Calculated properties

[MACE-MPA-0 (machine-learned potential)] Na2SrSiO4 in I-42m: atomic volume = 13.7 Å3/atom
[r²SCAN] antiperovskite PtCr₃N (remark: not the ground state; doubtful; without LO-TO splitting): highest Γ-point phonon frequency = 661 cm^-1
[HSE] AlNbTiC in P-3m1: DOS within ~0.2 eV of EF = 0.226 states/eV per atom
[PET-OMAD-S (machine-learned potential)] Ti2PtPd3 in Pmm2: arithmetic mean of the Voigt and Reuss shear moduli = 62.77 GPa, E_VRH = 169.5 GPa, Hill-averaged Poisson ratio = 0.350, longitudinal wave velocity of the polycrystalline aggregate = 4.880 km s⁻¹, transverse wave speed cT in a polycrystalline solid = 2.344 km s⁻¹, Debye temperature from elastic constants = 319.7 K
[SevenNet-l3i5 (machine-learned potential)] Pd2Au8InSn in P-1: arithmetic mean of the Voigt and Reuss shear moduli = 11.57 GPa, E_VRH = 33.62 GPa, maximum zone-centre phonon frequency ω_max of the modelled cell = 129.6 cm^-1, PdAu₄In–PdAu₄Sn mixing energy (C2/m endmembers as reference) = -0.944 meV atom⁻¹, Hill-averaged Poisson ratio = 0.453, longitudinal wave velocity of the polycrystalline aggregate = 2.961 km s⁻¹
[GGA-PBEsol] BiPb₂Ba₄AsSb₂ in Pm (remark: doubtful: the gap is so narrow that the bands may be crossed or inverted): calculated energy gap = 0.13 eV
[mTASK] Hg₂Cd₃Se₃Te₂ in Cm: calculated energy gap = 0.75 eV
[r²SCAN] InNaRb₂I₃Cl in Pm: E_form = -1.53 eV atom⁻¹
[r²SCAN] AlAuScLi in F-43m: unit-cell edge length a = 6.403 angstrom, mass density = 6.981 g cm⁻³, avg. NN distance rNN = 2.772 angstrom
[r²SCAN] ZnCuPd₂ in C2/m: DOS within ~0.2 eV of EF = 0.387 states/eV per atom, Fermi-surface average of vF = 7.432 10⁵ m/s
[AM05] Sc7In in Fm-3m: atomic volume = 23.3 Å3/atom
[r²SCAN] MgLiN₃O₆ in R3m: atomic volume = 11.2 Å3/atom
[MS-B86bl] RhGe₂ in I4/mcm: E_form = -0.39 eV atom⁻¹
[TPSS] InGe in Fd-3m: atomic volume = 22.0 Å3/atom
[GGA-PBEsol] Sn₅S₂Se₂Te in R3m (remark: without LO-TO splitting): highest Γ-point phonon frequency = 210 cm^-1
[PBEsol+DMFT] L21 GaCo₂Fe, +0.8% biaxial strain in the (001) plane: largest persistent d-electron local moment in the paramagnet = 2.591 μ_B, maximum equal-time d-shell moment = 2.794 μ_B
[rVV10] CaMnBr5Cl in P1: E_form = -1.44 eV atom⁻¹
[HSE] ordered Hf₀.₂Zr₀.₈ in I4/m: DOS within ~0.2 eV of EF = 1.119 states/eV per atom
[PET-MAD-S 1.6 (machine-learned potential)] LaAcCs₂SeS₃ in Pm: transverse wave speed cT in a polycrystalline solid = 2.232 km s⁻¹, Debye temperature from elastic constants = 226.7 K
[HSE] Mg₄BeSSe₄ in R3m: bulk modulus = 55 GPa
[r²SCAN] ZnCuY₂As₂O₂ in P-4m2, +1.6% biaxial strain in the (110) plane: lowest zone-center optical phonon frequency (negative if imaginary) = 46.29 cm^-1
[r²SCAN] VZnAgO₄ in I-4, +0.8% biaxial strain in the (100) plane: E(ε) − E(0) = 0.421 meV atom⁻¹, average in-plane stress (σxx + σyy)/2 (tensile > 0) = 0.552 GPa
[GGA-PBEsol] CrB-type NiB (remark: without LO-TO splitting): highest Γ-point phonon frequency = 789 cm^-1
[r²SCAN] Ti6CdCu2 in Fmmm: mass density = 5.996 g cm⁻³, avg. NN distance rNN = 2.742 angstrom, unit-cell edge length a = 4.139 angstrom, cell length b = 11.28 angstrom, unit cell dimension c = 12.50 angstrom, avg. distance from Cd to its 12 NNs = 2.869 angstrom